First-principles data

crystal & symmetry & functional & E_form [eV atom⁻¹] & experiment \\
\hline
Cs3Fe4O7(OH)·H2O & P1 & GGA-PBE & -1.38 & - \\
alpha-As2Te3 & C2/m & r2SCAN+D4 & 0.00 & formation enthalpy -9 kcal/mol, or -0.0781 eV/atom (298 K) \\
SrRu2Si2 & Fddd & r²SCAN & -0.76 & - \\
AcMg3P3 & P6_3/mmc & r²SCAN & -1.06 & - \\
CsAg2NbS4 & I-42m & r2SCAN+rVV10 & -0.82 & - \\
Mn2O3(OH) & P2_1/m & r2SCAN+U & -1.74 & - \\
LaRhGe & Pnma & r²SCAN & -0.94 & - \\
beta-SnSe & - & r²SCAN & -0.43 & formation enthalpy -94.5 kJ/mol (β, 298 K) \\